bare (0001) face of ruthenium, inhibitor layer of 1-hexyne (bound by BuCCH → C6H9* + ½ H2), 1.57 nm² supercell, coverage of 0.6 molecules/nm² | r²SCAN+rVV10 | work function: 4.63 eV
Mo(110), with half a layer of O in threefold hollows (2×1), O atom (bonded to C, and to Mo of the surface) of intact adsorbed CO2, coverage 0.89 per nm² | RPBE ΔSCF on r²SCAN+rVV10 geometries | core-level O 1s binding energy (from the Fermi level, calibrated to one measured line): 530.54 eV
monoclinic HfO2 (P21/c), Os on Hf's site, in its lowest form at each charge | r2SCAN meta-GGA (remark: not checked against measurements) | relaxation volume (charge +1, Fermi level at the valence band top): -1.6 Å³ | relaxation volume (charge +1, Fermi level at the conduction band bottom): -0.7 Å³
gaseous S2F2, name: disulfur difluoride | ωB97M-V without VV10//ωB97X-D3(BJ) (remark: not checked against measurements) | mean static electronic polarizability: 6.60 Å³
aqueous [AuCl$_{2}$(H$_{2}$O)$_{2}$]⁺/[AuCl$_{2}$]⁻ redox couple (2 e⁻, 2 H$_{2}$O released on reduction) | PBE0-D3(BJ)/SMD//B3LYP-D4 with 12 explicit outer waters (remark: the method's mean absolute error on like measurements is 0.19 V) | standard reduction potential vs SHE: 1.41 V
clean Si(100)-p(2×2) surface with asymmetric dimers, C atom (bonded to 3 H and N; one of 10 alike) of intact adsorbed Ta(NMe2)5, surface coverage 0.85 nm⁻² | PBEsol ΔSCF on r²SCAN+rVV10 geometries (remark: not checked against measurements; partly dissociated, with a bond stretched by over 18%; at best metastable, as a reacted form is lower) | core-level C 1s binding-energy shift (relative to C bonded to 3 H and N in gaseous Ta(NMe2)5): 1.08 eV
rearranged form of bare C54-TiSi2(001), after adsorbing 11.5 Cl per nm², reaction 1/2 Cl2(g) → Cl(surface), 1.57 nm² surface cell | rev-vdW-DF2//r²SCAN+rVV10 (remark: not checked against measurements; a rebuilt layer, which a real surface needn't reach) | mean reaction energy (from zero up to this coverage): -2.07 eV | mean reaction energy (from 7.7 per nm² up to this coverage): -1.53 eV
low-cristobalite SiO$_{2}$ (101) facet terminated by single silanols at 4.9/nm², O atom (in C6H18N3O3Sn; bonded to H and O; donating an H bond to O) of the adsorbed product of the step O-Sn(NMe2)3* + O3 → O-Sn(NMe2)2(NMeCH2-OOOH)* (earlier: Sn(NMe2)4 binds at O-H and loses NMe2 as HNMe2), surface coverage 0.61 nm⁻² | HSE06 ΔSCF on r²SCAN+rVV10 geometries (remark: its lab check passed, but had no case like this; the product may have lower forms; less sure, as electrons probably drifted into a level that the hole pulls down) | core-level O 1s binding energy (from the vacuum level of the adsorbate-free surface, calibrated to one measured line): 539.50 eV | core-level O 1s binding-energy shift (relative to the substrate's own line): 1.55 eV
Al3Nb (I4/mmm), Nb on Al's site, the 4d Al site, D022 structure | PBEsol + defect scattering theory (remark: not checked against measurements; only the initial slope, as a whole at.% may add far less; may not be converged with the cell's size) | residual resistivity in the dilute limit (averaged over directions): 83.5 μΩ cm per at.%
amorphous InGaZnO4 with 6.9 OH per nm², reaction O-H* + O-SiH2(NHtBu)* → (O)2SiH2* + tBuNH2 (later ligand exchange; following O-H* + SiH2(NHtBu)2 → O-SiH2(NHtBu)* + tBuNH2; the grafted Si is bonded to one O of the surface), 1.16 nm² cell | RPBE//r²SCAN+rVV10 (remark: not checked against measurements; one patch of a glass that a learned potential made) | reaction energy (to the separated products, at the best site found): -0.49 eV
the reaction AlH(CH3)2F* + TaF4* → Ta(CH3)F4* + AlH(CH3)F* on Al-terminated Al3Ta(110) | r²SCAN+rVV10//rev-vdW-DF2 (remark: this method puts whole depositions too far uphill) | reaction energy (each species adsorbed separately): -0.25 eV
amorphous In-Zn oxide (In:Zn = 1:5), Zn atom (with a share of the trapped electrons; neighbours O at 1.89, 1.98 and 2.06 Å; nearest metal Zn at 2.46 Å; 2.44 Å from the defect) at interstitial H (charge -1; as a hydroxyl; nearest metals Zn at 2.4 Å, Zn at 2.5 Å, Zn at 2.5 Å, Zn at 2.5 Å and Zn at 2.6 Å) | LAK on r²SCAN geometries (remark: such values missed their lab check; a learned potential made the glass; it may ionize in a larger cell; metals trap two of the electrons, and in HSE06 such forms are almost never as stable as charge +1; the sign means little, as η is near 1) | quadrupole coupling C_Q of ⁶⁷Zn: 24.6 MHz | field-gradient asymmetry η: 0.84
isolated neutral Ag–Os atom pair, spin-polarized (unrestricted), lowest state found | scalar-relativistic r²SCAN | net number of unpaired spins (0.4 Å apart): 5 | net number of unpaired spins (0.45 Å apart): 3 | net number of unpaired spins (0.5 Å apart): 1 | net number of unpaired spins (0.7 Å apart): 3 | net number of unpaired spins (0.8 Å apart): 3 | net number of unpaired spins (0.9 Å apart): 3
an O vacancy with added 2 H near the interface of amorphous Al2O3 on amorphous InGaZnO4, 5.1 Å into the amorphous Al2O3 from interface 1 | r2SCAN meta-GGA (remark: one site in one model; a nearby site is lower; a lower state of another sort isn't counted; a lower structure may be missing; not checked against measurements) | binding energy (positive if bound) relative to 2 separate atoms of interstitial H 5.2 Å into the amorphous Al2O3 (Fermi level at the CBM of amorphous InGaZnO4): 0.22 eV
free-standing β-Ga$_{2}$O$_{3}$ (100) slab (C2/m phase) with 6 cation layers, indexed on a 12.2 × 3.0 × 5.8 Å cell, 2×1 cell, with 1 × (O replaced by 2 Cl) on each face per 35 Å² cell | one-shot HSE06 on r²SCAN+rVV10 orbitals and geometries (remark: this method missed its lab check; the k-mesh can miss a band edge) | ionisation energy (from the bulk band edge, mean of both faces): 10.04 eV
*CH$_{3}$F → *CH$_{3}$ + *F over Rh(111) | harmonic transition-state theory on RPBE//rev-vdW-DF2 (remark: only an estimate, as no saddle converged) | log10 of the backward rate constant in s⁻¹ (300 °C, per site at unit coverages): 1.5 | log10 of the reaction probability per collision from the gas (300 °C): -15.2
the aqueous oxidation of the Ge-H bond of GeH(SiH3)F-H (a cluster model of SiGe) by HO2⁻, 3 further explicit waters, etchant at 1 mol/L, multistep oxidation | ωB97M-V/SMD//B3LYP-D4 (remark: this method missed its lab check; the change with temperature is unreliable; probably too high, as this functional overestimates saddles with a long O-O bond; ωB97M-V's barriers for Ge and SiGe are far above those from measured etch rates) | Gibbs energy barrier at 80 °C (largest rise from the reactants or any minimum reached first): 123.5 kJ/mol | log10 of the Eyring rate per bond in s⁻¹ (80 °C, 1 mol/L of etchant): -5.4
an isolated pair of neutral Sr and Ag atoms, lowest electronic state found, classical scattering by the repulsive part of the potential, Ag striking Sr at rest, by laboratory energy | scalar-relativistic r²SCAN (remark: not checked against measurements) | nuclear stopping cross section (at 223 eV): 532 eV Å² | nuclear stopping cross section (at 669 eV): 1020 eV Å² | nuclear stopping cross section (at 2231 eV): 1950 eV Å² | nuclear stopping cross section (at 6693 eV): 3070 eV Å²
a-Al$_{2}$O$_{3}$ slab with 7.2 surface OH per nm², H2 adsorbed on a full inhibitor layer of trichloro(propyl)silane (bound by Si(nPr)Cl3 + H* → SiC3H7Cl2* + HCl; 2.7 per nm²), lateral cell area 1.11 nm², under 10 Pa of gas | transition-state theory on r²SCAN+rVV10 (remark: this method missed its lab check on layers' densities and losses; one patch of a glass that a learned potential made; the slab has a lower form) | log10 of the equilibrium fractional coverage by the intact molecule, ignoring reactions (250 °C): -7.2
NH$_{2}$/NH-terminated amorphous Si$_{3}$N$_{4}$ (4.3 NH$_{2}$/nm², 4.3 NH/nm²), reaction APTES → C9H22NO3Si* + H* (by N-H scission, opening one of the surface's Si-N bonds; APTES = (3-aminopropyl)triethoxysilane), lateral cell area 1.16 nm², under 10 Pa of gas | transition-state theory on HSE06-D3(BJ)//r²SCAN+rVV10 (remark: r2SCAN+rVV10 missed its lab check on sticking probabilities; crowded by its periodic images; its edge-sharing tetrahedra may be unusually reactive; one patch of a glass that a learned potential made; the slab has a lower form) | Arrhenius activation energy of the reaction from the adsorbed state (250 °C): 1.29 eV | log10 of the rate constant of the reaction from the adsorbed state in s⁻¹ (250 °C): 1.4 | log10 of the reverse rate constant in s⁻¹ (250 °C): 1.8 | log10 of the forward rate per site in s⁻¹, ignoring the reverse reaction (250 °C): -2.2
hydroxylated m-ZrO$_{2}$(-111) at a bridging OH coverage of 4.5 nm⁻², surface Zr atom (bonded to 6 O, and to Cl of the adsorbate; 1.6 Å below the adsorbate-free surface's top heavy atom; one of 2 alike) beside intact adsorbed HfCl4, surface coverage 0.75 nm⁻² | r²SCAN ΔSCF on r²SCAN+rVV10 geometries (remark: its lab check passed, but had no case like this; its calibration, in a metal, may not carry over; a bond of the surface opens; less sure for a transition metal in a compound) | core-level Zr 3d5/2 binding energy (from the vacuum level of the adsorbate-free surface, calibrated to one measured line): 186.23 eV
Cu$_{2}$Sb$_{2}$Sr (P4/nmm), after r2SCAN structural relaxation | HSE06 + Boltzmann transport with a constant relaxation time (remark: the same calculation in r2SCAN missed its lab check on Hall coefficients for a constant mean free path; so anisotropic that a polycrystal's value can lie far from the mean) | ordinary weak-field Hall coefficient at 295 K (negative if electron-like) (field along a): 3.88 ×10⁻¹⁰ m³/C | ordinary weak-field Hall coefficient at 295 K (negative if electron-like) (field along c): 1.40 ×10⁻¹⁰ m³/C | ordinary weak-field Hall coefficient at 295 K (negative if electron-like) (averaged over directions): 3.05 ×10⁻¹⁰ m³/C
SiCl4 adsorbed on bare zinc-blende ZnS(110), molecular adsorption, coverage 0.82 nm⁻² | r²SCAN+rVV10 (remark: at best metastable, as a reacted form is lower in r2SCAN+rVV10) | net Bader charge on the adsorbate: 0.02 e | vacuum level shift on adsorption: -0.42 eV
bilayer of α-In2Se3 (fourfold side down) on α-In2Se3 (fourfold side up) in AcBbA BaAcB stacking, stacking sequence read from the bottom up, capital letters denote anions | rev-vdW-DF2 (remark: not checked against measurements) | valence band maximum relative to the vacuum above: -6.474 eV | conduction band minimum relative to the vacuum above: -6.009 eV